Calculated properties

Crystal & Symmetry & System & Functional & Mean αL (300–1600 K) from uMLIP molecular dynamics [ppm/°C] \\
\hline
Os2B3 & P6_3/mmc & temperature: 1600 & PET-MAD, by classical dynamics & 6.8 \\